Formula  Case  Theory  Remark  Result
bare cobalt(0001)  tetrakis(dimethylamido)hafnium adsorbed on a full inhibitor layer of butanal (bound by butanal → C4H7O* + ½ H2; 6.1 per nm²), lateral cell area: 1.47 nm²  rev-vdW-DF2//r²SCAN+rVV10  not checked against measurements  adsorption energy for molecular (undissociated) adsorption, negative if favorable -0.51 eV
bare ruthenium(0001)  reaction MeSO3H → CH3O3S* + H* (by C-H scission; MeSO3H = methanesulfonic acid), lateral cell area: 1.01 nm²  rev-vdW-DF2//r²SCAN+rVV10  not checked against measurements  ΔE<sub>r</sub> for forming the adsorbed products from the non-interacting reactants, with the surface annealed -1.49 eV